Computed values

## Zr4In2N (#141), substitutional tantalum impurity at the zirconium site (TaZr) (14-fold site), sublattice concentration 1/16
r2SCAN meta-GGA results
density of electronic states g(E) within roughly 0.4 eV on either side of the Fermi level: 0.558 states/eV per atom